Simulation summary

Crystal  Space group  Functional  Result
Ti15VO24  P1  hybrid DFT (HSE06)  calculated E_gap 1.64 eV
Sc3Ni8Pd  R3m  DFT (r2SCAN)  3d-projected electron count per Sc site in the occupied bands 1.9; band center ε_3d − EF of occupied Sc states -2.39 eV; 3d-projected electron count per Ni site in the occupied bands 8.9; band center ε_3d − EF of occupied Ni states -1.98 eV; 4d-projected electron count per Pd site in the occupied bands 9.4; band center ε_4d − EF of occupied Pd states -2.97 eV